DFT results

| Formula | Theory | Remark | Result |
|---|---|---|---|
| amorphous Si93Y7 oxide | r²SCAN+rVV10 | a learned potential made the glass | density 2.370 g/cm3; Young's modulus (Y) 62.375 GPa; average number of nearest neighbors per cation 4.089; avg. bond length 1.675 Å; energy of formation -3.005 eV atom⁻¹ |
| amorphous HfO$_{0.839}$N$_{0.774}$ | r²SCAN+rVV10 | a learned potential made the glass | phonon heat capacity C$_v$(100 K) in the harmonic approximation 0.108 J g⁻¹ K⁻¹; phonon heat capacity C$_v$(150 K) in the harmonic approximation 0.155 J g⁻¹ K⁻¹; phonon heat capacity C$_v$(200 K) in the harmonic approximation 0.193 J g⁻¹ K⁻¹; phonon heat capacity C$_v$(250 K) in the harmonic approximation 0.222 J g⁻¹ K⁻¹; phonon heat capacity C$_v$(300 K) in the harmonic approximation 0.243 J g⁻¹ K⁻¹; phonon heat capacity C$_v$(400 K) in the harmonic approximation 0.271 J g⁻¹ K⁻¹ |
| amorphous In68Zn32 oxide | r²SCAN+rVV10 | a learned potential made the glass; this method failed its lab check; its conductivities tend to be low | vibrational thermal conductivity at 100 K in the Allen–Feldman model 0.468 W m⁻¹ K⁻¹; vibrational thermal conductivity at 150 K in the Allen–Feldman model 0.610 W m⁻¹ K⁻¹; vibrational thermal conductivity at 200 K in the Allen–Feldman model 0.705 W m⁻¹ K⁻¹; vibrational thermal conductivity at 250 K in the Allen–Feldman model 0.770 W m⁻¹ K⁻¹; vibrational thermal conductivity at 400 K in the Allen–Feldman model 0.865 W m⁻¹ K⁻¹; vibrational thermal conductivity at 500 K in the Allen–Feldman model 0.892 W m⁻¹ K⁻¹ |
| amorphous Zr63Si23Ba14 oxide | r²SCAN+rVV10 | a learned potential made the glass; this method failed its lab check; its conductivities tend to be low | thermal conductivity (Allen-Feldman, 300 K) 0.744 W m⁻¹ K⁻¹; thermal diffusivity κ/(ρc) at 300 K 0.340 mm²/s |